Calculated properties

| crystal | space group | case | method | remark | calculated band gap Eg [eV] | experimental value |
|---|---|---|---|---|---|---|
| Hf2S3Se3Ti | P1 | 6 GPa | HSE06+D3(BJ) | doubtful: the gap is so narrow that the bands may be crossed or inverted | 0.12 | - |
| PbTe | P63/mmc | +1.6% [11-20] uniaxial strain | GAM | - | 0.16 | unstrained PbTe (cubic, Fm-3m): band gap 0.31 eV (298 K) |
| GeMgO8P2 | C2/m | - | HSE06 | - | 5.64 | - |
| InPS3Se | P1 | +3% strain along the [001] axis, no transverse cell relaxation | HISS | - | 3.61 | - |
| Ba2RaSe3 | P-3m1 | - | DD-r2SCANH | - | 3.58 | - |
| MgHgBeS3 | Imm2 | -3% biaxial strain in the (001) plane | HSE06 | - | 2.54 | - |
| Nowotny–Juza LiPZn | - | 12 GPa | ωB97X | - | 6.07 | LiPZn (F-43m) at ambient pressure: band gap 2.04 eV (direct) |
| AsBaHMg | P4/nmm | - | rev-vdW-DF2 | - | 1.24 | - |